DFT (r2SCAN) gives AgCo2Al3 in P4/mmm, no. 123 an a-axis length of 2.813 angstrom, a cell length c of 9.787 angstrom, a density ρ of 6.575 g/cm³, a mean distance to the closest neighbouring atom of 2.500 angstrom and a mean bond length at the Ag site for 14-fold coordination of 2.922 angstrom.

r2SCAN+rVV10 gives PtSnSeS2 in C2/m, no. 12 ((010)-plane biaxial strain: -2.25%) an a-axis length of 14.75 angstrom, a lattice parameter b of 3.663 angstrom, a cell length c of 9.375 angstrom, a density ρ of 6.422 g/cm³, a mean distance to the closest neighbouring atom of 2.388 angstrom and a shortest S nearest-neighbour distance of 2.344 angstrom.

DFT (r2SCAN) gives Hf2AlSi2 in Immm, no. 71 an a-axis length of 3.846 angstrom, a lattice parameter b of 5.561 angstrom, a cell length c of 7.755 angstrom, a density ρ of 8.815 g/cm³, a mean distance to the closest neighbouring atom of 2.555 angstrom and a shortest Hf nearest-neighbour distance of 2.765 angstrom.

DFT (r2SCAN) gives La6Zn4AlGa in I4/mmm an a-axis length of 5.283 angstrom, a cell length c of 23.00 angstrom, a density ρ of 6.165 g/cm³ and a mean distance to the closest neighbouring atom of 3.254 angstrom.

DFT (r2SCAN) gives CdSnS2 in C2/m (+1.2% biaxial strain in the (001) plane) an a-axis length of 13.34 angstrom, a lattice parameter b of 4.040 angstrom, a cell length c of 6.849 angstrom, a density ρ of 5.390 g/cm³, a mean distance to the closest neighbouring atom of 2.768 angstrom and a shortest Sn nearest-neighbour distance of 2.800 angstrom.

DFT (r2SCAN) gives Pb4SnS4Se in R-3m, no. 166 ((0001)-plane biaxial strain: +2%) an a-axis length of 4.315 angstrom, a cell length c of 50.74 angstrom, a density ρ of 7.030 g/cm³, a mean distance to the closest neighbouring atom of 2.998 angstrom, a shortest Se nearest-neighbour distance of 3.081 angstrom and a longest Se–neighbour distance in the first coordination sphere of 3.081 angstrom.

DFT (PBEsol) gives Sr2SnTe3 in C2/m, no. 12 an a-axis length of 7.968 angstrom, a lattice parameter b of 4.603 angstrom, a cell length c of 11.35 angstrom, a density ρ of 5.401 g/cm³, a mean distance to the closest neighbouring atom of 3.242 angstrom and a mean bond length at the Sr site for 6-fold coordination of 3.292 angstrom.

r2SCAN+D3(BJ) gives Hf5S3Se5Te2 in P3m1, no. 156 ((0001)-plane biaxial strain: +3%) an a-axis length of 3.863 angstrom, a cell length c of 30.78 angstrom, a density ρ of 6.841 g/cm³, a mean distance to the closest neighbouring atom of 2.678 angstrom, a shortest Te nearest-neighbour distance of 2.883 angstrom and a longest Te–neighbour distance in the first coordination sphere of 2.883 angstrom.

DFT (r2SCAN) predicts that Tl5Br3I2 in C2/m, no. 12 has an a-axis length of 17.25 angstrom, a lattice parameter b of 4.717 angstrom, a cell length c of 12.22 angstrom, a density ρ of 6.283 g/cm³, a mean distance to the closest neighbouring atom of 3.288 angstrom and a conventional-cell β of 126.3 degrees.

DFT (r2SCAN) predicts that CaAg2SiSTe3 in Cm has an a-axis length of 9.584 angstrom, a lattice parameter b of 9.135 angstrom, a cell length c of 7.085 angstrom, a density ρ of 4.927 g/cm³, a mean distance to the closest neighbouring atom of 2.454 angstrom and a conventional-cell β of 130.6 degrees.

DFT (r2SCAN) gives Cd3Zn2SeTe4 in R3m an a-axis length of 4.446 angstrom, a cell length c of 54.73 angstrom, a density ρ of 5.622 g/cm³ and a mean distance to the closest neighbouring atom of 2.675 angstrom.

DFT (r2SCAN) predicts that Ba2LaNbO6 in R-3, no. 148 has an a-axis length of 6.159 angstrom, a cell length c of 14.79 angstrom, a density ρ of 6.177 g/cm³, a mean distance to the closest neighbouring atom of 2.184 angstrom, a shortest Nb nearest-neighbour distance of 2.005 angstrom and a longest Nb–neighbour distance in the first coordination sphere of 2.005 angstrom.

hybrid DFT (HSE06) predicts that Mg2Hg2S3Se in R3m, no. 160 has an a-axis length of 4.150 angstrom, a cell length c of 40.44 angstrom, a density ρ of 5.162 g/cm³, a mean distance to the closest neighbouring atom of 2.509 angstrom, a shortest Mg nearest-neighbour distance of 2.456 angstrom and a longest Mg–neighbour distance in the first coordination sphere of 2.587 angstrom.

DFT (r2SCAN) gives K3H2F in I4/mmm, no. 139 an a-axis length of 3.896 angstrom, a cell length c of 16.55 angstrom, a density ρ of 1.829 g/cm³, a mean distance to the closest neighbouring atom of 2.712 angstrom and a mean bond length at the K site for 6-fold coordination of 2.756 angstrom.

DFT (r2SCAN) gives Zr4TiNbN6 in P3m1, no. 156 an a-axis length of 3.186 angstrom, a cell length c of 15.56 angstrom, a density ρ of 7.156 g/cm³ and a mean distance to the closest neighbouring atom of 2.239 angstrom.

DFT (r2SCAN) gives Ta2Li in P21/m (at 10 GPa) an a-axis length of 2.642 angstrom, a lattice parameter b of 4.649 angstrom, a cell length c of 7.814 angstrom, a density ρ of 12.77 g/cm³, a mean distance to the closest neighbouring atom of 2.642 angstrom and a shortest Li nearest-neighbour distance of 2.642 angstrom.

DFT (r2SCAN) gives ZrPtZnIn in Imm2, no. 44 an a-axis length of 4.651 angstrom, a lattice parameter b of 4.651 angstrom, a cell length c of 6.615 angstrom, a density ρ of 10.83 g/cm³, a mean distance to the closest neighbouring atom of 2.853 angstrom and a mean bond length at the Pt site for 8-fold coordination of 2.854 angstrom.

hybrid DFT (HSE06) predicts that Ca3NSb in P63/mmc, no. 194 has an a-axis length of 6.856 angstrom, a cell length c of 5.958 angstrom, a density ρ of 3.506 g/cm³ and a mean distance to the closest neighbouring atom of 2.556 angstrom.

hybrid DFT (HSE06) predicts that CdGaSbS in R3m, no. 160 has an a-axis length of 4.267 angstrom, a cell length c of 20.76 angstrom, a density ρ of 5.113 g/cm³, a mean distance to the closest neighbouring atom of 2.479 angstrom, a shortest Ga nearest-neighbour distance of 2.337 angstrom and a longest Ga–neighbour distance in the first coordination sphere of 2.620 angstrom.

DFT (r2SCAN) gives In4GaSb5 in Imm2, no. 44 ((001)-plane biaxial strain: -2.4%) an a-axis length of 4.475 angstrom, a lattice parameter b of 22.34 angstrom, a cell length c of 6.612 angstrom, a density ρ of 5.717 g/cm³, a mean distance to the closest neighbouring atom of 2.745 angstrom and a shortest Sb nearest-neighbour distance of 2.645 angstrom.

DFT (r2SCAN) gives Al2PAs in P3m1, no. 156 an a-axis length of 3.932 angstrom, a cell length c of 6.465 angstrom, a density ρ of 3.066 g/cm³, a mean distance to the closest neighbouring atom of 2.395 angstrom, a shortest Al nearest-neighbour distance of 2.379 angstrom and a longest Al–neighbour distance in the first coordination sphere of 2.462 angstrom.

DFT (r2SCAN) gives Na2MgSnSe4 in I-4 (at 2 GPa) an a-axis length of 6.929 angstrom, a cell length c of 8.864 angstrom, a density ρ of 3.940 g/cm³, a mean distance to the closest neighbouring atom of 2.610 angstrom, a shortest Sn nearest-neighbour distance of 2.519 angstrom and a longest Sn–neighbour distance in the first coordination sphere of 2.519 angstrom.

DFT (r2SCAN) predicts that Sn2Ge3 in R3m, no. 160 has an a-axis length of 4.275 angstrom, a cell length c of 52.34 angstrom, a density ρ of 5.475 g/cm³ and a mean distance to the closest neighbouring atom of 2.564 angstrom.

DFT (r2SCAN) predicts that WMoSiGe3 in Cm, no. 8 has an a-axis length of 8.737 angstrom, a lattice parameter b of 3.291 angstrom, a cell length c of 6.593 angstrom, a density ρ of 9.947 g/cm³, a mean distance to the closest neighbouring atom of 2.633 angstrom and a conventional-cell β of 112.2 degrees.